First-principles data

At the PBEsol level, SrPtAs2 (P2/m) shows a N(E) within ~0.2 eV of E_F of 0.118 states/eV per atom, a Hill-averaged shear modulus G_H of 30.28 GPa, a polycrystalline Young's modulus (Hill) of 78.61 GPa, a Hill-averaged Poisson ratio of 0.298, a longitudinal wave speed c_L in a polycrystal of 3.662 km/s and a transverse sound velocity v_t of the polycrystalline aggregate of 1.964 km/s.

At the HSE06 level, Zr2NbRh (P4/mmm) (with the lattice vectors of Zr2NbAu) shows a N(E) within ~0.2 eV of E_F of 0.892 states/eV per atom and a mean carrier speed at the Fermi energy of 3.963 10⁵ m/s.

According to PBEsol, Sn2Ge3 (Imma) has a N(E) within ~0.2 eV of E_F of 0.098 states/eV per atom, a Hill-averaged shear modulus G_H of 30.10 GPa, a polycrystalline Young's modulus (Hill) of 76.14 GPa, a Hill-averaged Poisson ratio of 0.265, a theoretical Vickers hardness (H_v, empirical model) of 4.545 GPa and a longitudinal wave speed c_L in a polycrystal of 4.135 km/s.

At the HSE06 level, WGe (P213) shows a N(E) within ~0.2 eV of E_F of 0.461 states/eV per atom.

According to r2SCAN, PtPd5 (Cmmm) has a N(E) within ~0.2 eV of E_F of 1.933 states/eV per atom, a Hill-averaged shear modulus G_H of 45.28 GPa, a polycrystalline Young's modulus (Hill) of 126.3 GPa, a Hill-averaged Poisson ratio of 0.394, a longitudinal wave speed c_L in a polycrystal of 4.391 km/s and a transverse sound velocity v_t of the polycrystalline aggregate of 1.835 km/s.

According to PBEsol, TiSi2Se6 (P-31m) has a N(E) within ~0.2 eV of E_F of 0.287 states/eV per atom, a Hill-averaged shear modulus G_H of 41.23 GPa, a polycrystalline Young's modulus (Hill) of 106.7 GPa, a c11 of 146.9 GPa, a c12 of 60.15 GPa and a c13 of 63.16 GPa.

According to PBEsol, Nb4Co (Fmmm) has a N(E) within ~0.2 eV of E_F of 1.192 states/eV per atom, a Hill-averaged shear modulus G_H of 51.12 GPa, a polycrystalline Young's modulus (Hill) of 140.9 GPa, a Hill-averaged Poisson ratio of 0.379, a longitudinal wave speed c_L in a polycrystal of 5.412 km/s and a transverse sound velocity v_t of the polycrystalline aggregate of 2.392 km/s.

At the HSE06 level, ZrTa3Si2 (Fmm2) shows a N(E) within ~0.2 eV of E_F of 0.449 states/eV per atom.

According to HSE06, Ti2Mo2Ru (I4/mmm) has a N(E) within ~0.2 eV of E_F of 0.387 states/eV per atom.

At the PBEsol level, W3Ta (Ama2) (remark: doubtful) shows a N(E) within ~0.2 eV of E_F of 0.654 states/eV per atom.

According to r²SCAN+D3(BJ), HfSnTe4 (C2/m) (remark: doubtful) has a N(E) within ~0.2 eV of E_F of 0.374 states/eV per atom.

According to PBEsol, W3NbC2Si2 (P3m1) has a N(E) within ~0.2 eV of E_F of 0.477 states/eV per atom, a Hill-averaged shear modulus G_H of 107.4 GPa, a polycrystalline Young's modulus (Hill) of 282.8 GPa, a c11 of 351.7 GPa, a c12 of 172.1 GPa and a c13 of 231.1 GPa.

At the HSE06 level, RuB (I4_1md) shows a N(E) within ~0.2 eV of E_F of 0.454 states/eV per atom and a mean carrier speed at the Fermi energy of 3.892 10⁵ m/s.

At the WC level, Zr2InS (R3m) shows a N(E) within ~0.2 eV of E_F of 0.546 states/eV per atom and a mean carrier speed at the Fermi energy of 3.890 10⁵ m/s.

At the HSE06 level, Ag3Cu (P6_3/mmc) (with the lattice vectors of Pt3Cu) shows a N(E) within ~0.2 eV of E_F of 0.270 states/eV per atom.

At the rVV10 level, GeSSe (P3m1) shows a N(E) within ~0.2 eV of E_F of 0.232 states/eV per atom, a Hill-averaged shear modulus G_H of 17.64 GPa, a polycrystalline Young's modulus (Hill) of 45.98 GPa, a c11 of 108.8 GPa, a c12 of 44.91 GPa and a c13 of 18.45 GPa.